| crystal | symmetry | functional | E_exfol [meV Å⁻²] | E_exf per atom [meV atom⁻¹] | ionization potential of the 2D sheet [eV] |
|---|---|---|---|---|---|
| PtSnO4 | C2/m, monoclinic | r²SCAN+rVV10 | 29.5 | 85 | 7.71 |